DFT (PBEsol) predicts that a (110)-oriented surface of Sc₂FePt in No. 123 (d_slab = 11.2 Å) has a net magnetic moment of 0.2 μB/atom.
HISS gives NdY₃S₆ in No. 11 a net magnetic moment of 0.3 μB/atom.